Relaxed structures from a DFT study of La on Hf's site next to Si on Hf's site in HfO2 (P21/c)

They can include metastable forms, forms that only their symmetry keeps from distorting, and reference structures, such as a clean host or a free molecule. Many lattices were held, and may come from another functional. Learned potentials proposed many of the starting structures, and made any amorphous part.

A supercell with the defect (46 Hf, 1 La, 96 O and 1 Si atoms, net moment 1 μB), relaxed in HSE06:
144
Lattice="-4.2489 10.3633 -5.2169 4.2489 10.3633 5.2169 11.0918 -5.1816 -5.2374" pbc="T T T"
O 6.169 6.52 -7.897
O 6.569 3.726 -7.706
O 6.695 9.024 -7.743
O 8.454 0.855 -7.037
O 3.348 6.033 -7.016
O 8.487 11.24 -7.045
O 8.622 6.028 -6.927
Hf 5.094 4.971 -6.767
Hf 5.107 10.127 -6.778
Hf 7.29 2.357 -6.299
Hf 7.333 7.505 -6.336
Hf 2.198 7.616 -6.299
O 3.951 8.611 -6.066
O 9.018 -1.713 -6.028
O 3.913 3.454 -6.015
O 9.026 3.46 -6.045
O 9.036 8.638 -6.039
O -1.162 8.569 -5.772
O 10.837 -3.901 -5.434
O 10.861 1.255 -5.394
O 5.726 11.608 -5.353
O 5.733 1.251 -5.33
O 5.751 6.424 -5.326
O 10.907 6.426 -5.301
O 0.454 6.586 -5.278
O 10.91 11.566 -5.348
O 0.604 11.653 -5.335
O 1.269 9.19 -5.206
O 6.225 3.922 -5.107
O 6.233 9.093 -5.13
O 8.048 1.714 -4.418
O 2.917 6.919 -4.446
O 8.049 6.902 -4.417
O 8.036 12.046 -4.447
O 2.925 12.1 -4.44
O -2.158 12.3 -4.438
Si -0.627 7.601 -4.301
Hf 4.662 7.993 -4.16
Hf 9.714 13.139 -4.15
Hf -0.423 13.21 -4.151
Hf 4.651 13.164 -4.15
Hf 9.816 -2.427 -4.138
Hf 4.647 2.82 -4.134
Hf 9.748 2.803 -4.138
Hf 9.755 7.984 -4.141
La -3.079 10.383 -3.792
Hf 6.886 0.198 -3.695
Hf 12.001 0.21 -3.722
Hf 6.871 5.4 -3.707
Hf 12.004 5.415 -3.673
Hf 1.743 5.452 -3.704
Hf 11.96 10.531 -3.695
Hf 1.753 10.58 -3.748
Hf 6.86 10.558 -3.71
Hf 6.875 15.76 -3.683
O 8.615 -0.89 -3.436
O 8.588 4.313 -3.422
O 3.473 4.356 -3.444
O -0.897 9.038 -3.361
O 3.509 9.515 -3.441
O 8.582 9.473 -3.407
O 3.479 14.679 -3.414
O 8.572 14.659 -3.422
O 0.142 6.718 -2.89
O 10.429 1.328 -2.759
O 10.397 11.637 -2.754
O 5.303 1.317 -2.714
O 5.3 6.529 -2.735
O 10.415 6.519 -2.716
O 0.179 11.705 -2.722
O 5.318 11.697 -2.745
O 5.296 16.883 -2.692
O 5.792 -1.341 -2.542
O 5.777 3.85 -2.513
O 10.881 3.849 -2.499
O 0.661 3.912 -2.511
O 5.793 9.03 -2.508
O 10.904 9.018 -2.508
O 0.694 14.226 -2.493
O 5.777 14.202 -2.504
O 0.905 9.21 -2.302
O 7.628 0.857 -1.822
O 2.447 6.052 -1.824
O 7.609 6.061 -1.814
O 12.73 6.065 -1.822
O 7.615 11.239 -1.819
O 2.538 11.28 -1.833
O 2.506 16.426 -1.819
O 2.473 0.794 -1.71
Hf 4.226 4.986 -1.557
Hf 4.21 15.341 -1.555
Hf 4.25 -0.249 -1.47
Hf -0.934 4.952 -1.517
Hf 9.328 4.97 -1.528
Hf 4.221 10.171 -1.548
Hf 9.329 10.15 -1.535
Hf -0.899 15.318 -1.529
Hf -0.79 10.139 -1.393
Hf 1.345 2.417 -1.099
Hf 6.446 2.369 -1.107
Hf 11.534 2.371 -1.108
Hf 1.341 7.549 -1.072
Hf 6.44 7.567 -1.092
Hf 11.554 7.558 -1.073
Hf 1.349 12.744 -1.089
Hf 6.456 12.744 -1.096
Hf 1.302 17.903 -1.112
O 3.087 3.485 -0.874
O 8.157 3.459 -0.824
O 13.189 3.494 -0.811
O 3.052 8.655 -0.806
O 8.14 8.668 -0.776
O 3.047 13.846 -0.805
O 9.983 6.439 -0.102
O 4.863 6.462 -0.127
O 4.89 11.655 -0.136
O 0.131 19.301 -0.02
O 0.24 3.935 0.099
O 10.45 3.924 0.111
O 5.381 3.96 0.084
O 5.357 9.133 0.109
O 10.465 9.102 0.095
O 0.243 14.255 0.126
O 5.35 14.382 0.085
O 0.238 9.094 0.175
O 2.07 6.919 0.793
O 7.181 6.898 0.791
O 12.309 6.891 0.795
O 2.105 12.083 0.803
O 7.182 12.085 0.83
O 2.115 17.242 0.837
Hf 3.798 8 1.07
Hf 8.899 7.986 1.082
Hf 3.805 13.184 1.067
Hf 6.007 5.405 1.509
Hf 6.021 10.575 1.548
O 2.664 4.383 1.781
O 2.622 9.497 1.813
O 2.607 14.672 1.809
O 7.695 9.429 1.903
O 4.449 6.532 2.488
O 4.48 11.722 2.463
O 4.943 9.027 2.707
Hf 3.344 10.139 3.692
